We ran r²SCAN on Au2CaSr3 (space group C2/m) and found that its electron occupation of the 5d subshell per gold atom is 9.9 and its mean energy of the filled gold 5d states measured from the Fermi level is -4.84 eV.